Calculated properties

| Crystal | Symmetry | Case | Functional | Remark | Result | expt. |
|---|---|---|---|---|---|---|
| Al$_3$Ga$_3$InSb$_7$ | #1 | point defect V$_{Sb}^{0}$ (site 4 of 7), supercell size: 28 atoms, reference: pure elements | LDA | - | defect formation enthalpy ΔH$_f$ 2.91 eV | - |
| LaY2RhPd2Sn3 | Amm2 | (010) surface, 12.9 Å film | r²SCAN | - | electronic DOS in a window of about ±0.2 eV centered on the Fermi energy 0.458 states/eV per atom | - |
| Fe$_3$B$_4$ | #71 | - | PBEsol+DMFT | - | max. long-lived d moment (PM state) 0.759 Bohr magnetons; largest unscreened (instantaneous) d-shell local moment 1.815 Bohr magnetons; quasiparticle mass enhancement 2.354 | - |
| V$_5$NbC$_4$ | #83 | - | r2SCAN-L | - | electronic DOS in a window of about ±0.4 eV centered on the Fermi energy 0.554 states/eV per atom; mixing enthalpy with respect to P4/mbm Nb$_3$C$_2$ and P4/mbm V$_3$C$_2$ 92.08 meV atom⁻¹ | - |
| Zr2InAl | I-4m2 | - | HSE06 | - | electronic DOS in a window of about ±0.4 eV centered on the Fermi energy 0.389 states/eV per atom | - |
| B2 FeSi | - | - | r2SCAN+rVV10 | doubtful: the average over energy may be far from the value at the Fermi level itself, and can even change the other way | electronic DOS in a window of about ±0.4 eV centered on the Fermi energy 0.458 states/eV per atom | - |
| TaLaGe | #129 | (100) surface plane, 10.1 Å thick film | BEEF-vdW | doubtful: it includes the strain energy of another functional's geometry | surface formation energy 1.54 J m⁻² | - |
| L12 Ni$_3$Si | - | (311) surface plane, 4.2 Å thick film | HSE06 | - | calculated energy band gap 0.00 eV | bulk Ni3Si (Pm-3m): band gap = 0 eV (metallic, no gap) |
| SrBaGe$_3$ | #15 | point defect Sn$_{Ge}$ (site 2 of 3), 1 out of 18 | PET-OMat-S (machine-learned potential) | - | energy of substitution 0.07 eV | - |
| Ta2Au | P4/nmm | - | HSE06 | - | electronic DOS in a window of about ±0.4 eV centered on the Fermi energy 0.506 states/eV per atom | - |
| Ag$_4$Cu$_4$Rh | #139 | - | v2-sregTM | - | electronic DOS in a window of about ±0.4 eV centered on the Fermi energy 0.447 states/eV per atom | - |
| CoLaC | #131 | point defect H$_{i}^{0}$, simulation box of 24 atoms | optB86b-vdW | - | electronic DOS in a window of about ±0.4 eV centered on the Fermi energy 0.667 states/eV per atom | - |
| SiGe | Pmma | (001) surface, 16.6 Å film, hydrogen-capped | HSE06 | - | calculated minimum direct energy gap 1.315 eV | - |
| V4ZnAlC2 | P-6m2 | (11-20) surface, 7.2 Å film | r2SCAN+D3(BJ) | - | electronic DOS in a window of about ±0.2 eV centered on the Fermi energy 0.740 states/eV per atom | - |
| SnGeSi$_5$C | #82 | - | HSE06 | - | conduction-band effective mass 0.25 m0 | - |
| As$_2$O$_3$ | #4 | freestanding sheet, 1 monolayer | r2SCAN+D3(BJ)-ATM | - | ionization potential 6.34 eV | - |
| InGdO$_3$ | #185 | point defect F$_{O}$ (site 4 of 4), 1 out of 18 | r²SCAN | doubtful | total spin magnetic moment of the cell 41.94 Bohr magnetons; largest local magnetic moment (spin contribution) 6.927 Bohr magnetons | - |
| β-PbO2 | P42/mnm | Lu substituting for Pb, 12.5% Lu | HSE06 | - | calculated HOMO-LUMO energy gap ΔE$_{HL}$ 0.000 eV; total spin magnetic moment of the cell 1 Bohr magnetons; largest local magnetic moment (spin contribution) 0.240 Bohr magnetons | - |
| Mn$_2$MgO$_8$ | #164 | freestanding sheet, 1 monolayer | r2SCAN+D3(BJ) | - | hole effective mass m$_h$* harmonically averaged over directions 2.052 m0 | - |
| IrSr$_2$O$_4$ | #139 | - | MS-B86bl | - | magnetic moment 0.10 Bohr magnetons per atom | IrSr2O4 (I41/acd): saturation moment per atom = 0.0071 μB (polycrystal, 5 K, weak ferromagnet, moment at 70 kOe, vibrating sample magnetometer) |
| AlCo$_2$Ge$_2$ | #164 | (0001) surface plane, 14.1 Å thick film | PBEsol | - | workfunction 4.83 eV | - |
| Zr$_2$YCa$_3$N$_6$ | #12 | (010) surface plane, 5.0 Å thick film | MVS | - | workfunction 3.66 eV | - |
| Zn$_5$Pd | #65 | - | r²SCAN | - | ΔE$_f$ -0.24 eV per atom | - |
| Hg3STe2 | Imm2 | (010) surface, 6.7 Å film | HSEsol | - | ionization potential 5.55 eV | - |
| half-Heusler SnPtSc | - | (110) surface plane, 9.0 Å thick film | BEEF-vdW | - | workfunction 4.13 eV | - |
| CuGeO$_3$ | - | freestanding sheet | BLYP | - | ionization potential 6.07 eV | - |
| Au | #225 | point defect Ru$_{Au}$, 1 out of 27 | vdW-DF3-opt1 | - | electronic DOS in a window of about ±0.4 eV centered on the Fermi energy 0.443 states/eV per atom | - |
| CoTiSi | #189 | point defect Ag$_{Co}$, 1 out of 9 | TM | - | electronic DOS in a window of about ±0.4 eV centered on the Fermi energy 0.699 states/eV per atom | - |
| ordered Hf$_{0.5}$Zr$_{0.5}$SnS$_4$ | #10 | point defect Cu$_{i}^{0}$, simulation box of 24 atoms | HSE06+D3(BJ) | - | calculated HOMO-LUMO energy gap ΔE$_{HL}$ 0.000 eV | - |
| AuPt$_2$Sr$_4$ | #166 | (10$\bar{1}$1) surface plane, 8.8 Å thick film | HSE06 | - | workfunction 2.59 eV | - |
| In$_2$Co | #70 | (100) surface plane, 7.7 Å thick film | HISS | doubtful | degree of spin polarisation around E$_F$ 8.42 % | - |
| VNbO$_5$ | #129 | - | PBEsol | - | stiffness matrix element C33 109.8 GPa; stiffness matrix element C44 35.89 GPa; Poisson's ratio ν$_H$ in the Hill approximation 0.287; aggregate compressional wave velocity V$_P$ 6.284 km s⁻¹; polycrystalline transverse sound velocity 3.435 km s⁻¹; Debye temperature Θ$_D$ from the average sound velocity 481.4 K | - |